DFT results

When Cs2Ag2SeTe in P-6m2 (on the lattice of Rb2Ag2SeTe) is calculated with MACE-MPA-0 (machine-learned potential) (remark: without LO-TO splitting), the highest Γ-point phonon frequency is 159 cm^-1.